Computed values

Q: What does OFR2 give for Ti2CS (space group R3m)?
A: The mean Fermi velocity is 3.169 10⁵ m/s.

Task: estimate the r²SCAN result for orthorhombic Ni2TaAl3 (space group Cmmm, No. 65).
Answer: volume 13.6 Å³/atom

Q: What does SevenNet-l3i5 (machine-learned potential) give for rhombohedral PtNi (space group R-3m, No. 166) (ε_biax = +1% in the (11-20) plane)?
A: The energy relative to the unstrained cell is 2.871 meV/atom and the mean in-plane stress, positive in tension is 3.385 GPa.

Task: estimate the HSE06 result for orthorhombic Cs2Pd2PtSe4 (space group Fmmm, No. 69) (ε_biax = -0.75% in the (010) plane).
Answer: calculated band gap 1.86 eV

Task: estimate the AM05 result for trigonal NaLiCdO2 (space group P3m1, No. 156).
Answer: calculated band gap 0.98 eV

Q: What does vdW-DF-cx give for tetragonal RbScO2 (space group P4/nmm, No. 129)?
A: The calculated band gap is 3.55 eV.

Q: What does r²SCAN give for monoclinic Be3MgCd2Se6 (space group C2, No. 5)?
A: The hole mass (harmonic mean over directions) is 0.395 m_e, the highest zone-centre vibration of the computed cell is 493.8 cm⁻¹ and the energy of mixing from BeMgSe2 and BeCdSe2 in the P-4m2 structure is -0.570 meV/atom.

Task: estimate the GGA-PBEsol result for trigonal Hf2TiSnC4 (space group P3m1, No. 156) (remark: doubtful).
Answer: mean electronic relative permittivity 13.38 and long-wavelength refractive index (mean over directions) 3.658